Simulation summary

vdW-DF2 gives Mg₄RhPd₂Ag in R3̄m a density of states within about 0.2 eV of the Fermi level of 0.413 states/eV per atom.
WC predicts that CoPt₃Al₁₂ in P4/mmm has a density of states within about 0.4 eV of the Fermi level of 0.403 states/eV per atom.
GGA-PBEsol gives Si₃NbO₈ in Cmmm a volume of 8.8 Å³ per atom.
HSE06 predicts that RbCd₄Bi₃ in P4/mmm (remark: doubtful) has a density of states within about 0.2 eV of the Fermi level of 0.095 states/eV per atom.
optPBE-vdW predicts that TaCoNiAl₅ in Pmm2 has a density of states within about 0.2 eV of the Fermi level of 0.486 states/eV per atom.
r2SCAN+D3(BJ) predicts that In2Sb2S3Te3 in P2/m has a calculated band gap of 0.00 eV.
r²SCAN predicts that gamma-TaNO (remark: doubtful) has a hole mass (harmonic mean over directions) of 1.144 m_e.
r²SCAN predicts that TiPtO₄ in Immm has a mean electron mass of 0.63 electron masses.
HSE06 predicts that Gd2Ni8GaGe in Immm (remark: doubtful: it includes the strain energy of another functional's geometry) has an energy of formation of -0.44 eV per atom.
WC gives HfCo₂NiSi₅ in P3m1 (+1.6% uniaxial strain along [0001]) a density of states within about 0.2 eV of the Fermi level of 0.381 states/eV per atom.
LDA gives NbMoS₄ in P2/m a density of states within about 0.2 eV of the Fermi level of 0.502 states/eV per atom.
HSE06 predicts that B2NP in Pmn21 has an energy of formation of -0.38 eV per atom.
HSE06 predicts that Pb₄GeS₅ in I4 (-2.4% biaxial strain in the (001) plane) has a calculated band gap of 1.00 eV.
DD-RSH-CAM predicts that Bi₃O₄Br in P4/mmm has a calculated band gap of 2.47 eV.
GGA-PBEsol predicts that CoPt₄ in I4/mmm (-1.6% biaxial strain in the (001) plane) has a volume of 14.0 Å³ per atom.
SevenNet-l3i5 (machine-learned potential) gives BaNiPb2 in Cmcm (remark: without LO-TO splitting) a top optical phonon of 152 cm⁻¹.
M05 predicts that K₂NaLaF₆ in I4/m (+1.5% biaxial strain in the (001) plane, other dimensions held) has a calculated smallest direct gap of 9.121 eV.
r2SCAN+SOC gives ordered Mo₁.₅W₀.₅TiC₃ in P3̄m1 an energy of formation of -0.32 eV per atom.
GGA-PBEsol predicts that Cd₂PtO₄ in Cmmm has a shear modulus (Hill average) of 43.54 GPa, a Young's modulus (Hill average) of 115.9 GPa, a Poisson's ratio (Hill average) of 0.331, a longitudinal speed of sound in a polycrystal of 4.610 km/s and a transverse speed of sound in a polycrystal of 2.317 km/s.
r²SCAN predicts that Ti₃Pb in Cmcm has a calculated band gap of 0.00 eV.
AM05 gives ordered W₀.₆₂₅Mo₀.₃₇₅ in P4/mmm a volume of 15.5 Å³ per atom.
r2SCAN+rVV10 gives VPtSe4 in C2/m an energy of formation of -0.58 eV per atom.
GGA-PBEsol gives TlNO₂ (thallium nitrite) in P3₁21 (+2.4% biaxial strain in the (0001) plane) an energy relative to the unstrained cell of 1.763 meV/atom and a mean in-plane stress, positive in tension of 0.964 GPa.
GGA-PBEsol predicts that Nb₄Ru₃PtSi₈ in I4̄2m (on the lattice of Nb4Ni3PtSi8) has a density of states within about 0.4 eV of the Fermi level of 0.674 states/eV per atom.